DFT results

Compound & Symmetry & Functional & Reflectivity (450 nm) [%] & Reflectivity (550 nm) [%] & Reflectivity (633 nm) [%] & Reflectivity (650 nm) [%] \\
\hline
Ba2AuGe & Cmcm & r2SCAN & 33 & 33 & 39 & 39 \\
orthorhombic AuNNb3 & Cmcm & r2SCAN & 55 & 56 & 56 & 57 \\
monoclinic Ca2IrSn2 & C2/m & r2SCAN & 46 & 42 & 43 & 43 \\
La4S3 & R-3m & r2SCAN+rVV10 & 25 & 33 & 51 & 55 \\
tetragonal Mg2Zn3Zr & P4/mmm & r2SCAN & 61 & 59 & 62 & 62 \\
rhombohedral CaPt3 & R-3m & r2SCAN & 56 & 64 & 64 & 65 \\
rhombohedral Ga2La4Mg & R-3m & r2SCAN & 62 & 56 & 52 & 53 \\
Sc4NS & C2/m & r2SCAN & 38 & 43 & 50 & 50 \\
tetragonal Al2RhRu & P4/mmm & r2SCAN & 42 & 41 & 35 & 35 \\
tetragonal Ba2Bi3O2Sr4 & I4/mmm & r2SCAN+rVV10 & 31 & 23 & 19 & 18 \\
Y2Pd3ZnGa4 & P-4m2 & r2SCAN & 44 & 60 & 68 & 70 \\
FrGaP & Immm & r2SCAN+rVV10 & 26 & 23 & 22 & 21 \\